r2SCAN run on Y6Ag4Hg3O14 [P63/m] finished: atomic volume = 17 Å^3/atom
vdW-DF3-opt2 run on TlBiCl6 (11-1) [C2/m] (remark: perhaps lowered by a distortion) finished: surface formation energy = 0.2 J m-2
r²SCAN run on MoTe2:Sb (N_Sb = 10^18.5 cm⁻³, T_growth = 650 °C, anion share = 0) (remark: an upper limit) finished: log₁₀(compensating charge density/cm⁻³) = 12
r2SCAN run on Y2CoGa [Fm-3m] (remark: the magnetic order is undecided) finished: largest local moment = 1.78 μB, magnetisation μ_0M = 0.18 T, abs((N_↑ − N_↓)/(N_↑ + N_↓)) at E_F = 10 %, energy of the lowest non-ferromagnetic order relative to the ferromagnetic state = 1.5 meV per magnetic atom
r2SCAN run on TaVO5 [P4/nmm] finished: calculated minimum vertical gap between the valence and conduction bands = 2.29 eV
r²SCAN run on Al-doped 4H-SiC (N_Al = 10^20.35 cm⁻³, T_growth = 2200 °C, anion share = 1) (remark: in holes, at the solubility limit) finished: log₁₀(doping limit/cm⁻³) = 20.65
r²SCAN+rVV10 run on CdBrCl [P2/m] finished: crystal density = 4.70 g/cm³, energy above the convex hull of competing phases = 3 meV per atom, cohesive energy of the solid = 2.61 eV/atom
r2SCAN run on SrCd2Br6 [C2/m] finished: CBM effective mass = 0.38 m_e